First-principles data

CdZnS2 [P-4m2] was studied in Stillinger-Weber (force field), where its ΔH_mix relative to ZnS (F-43m) and CdS (F-43m) equals 18.29 meV per atom.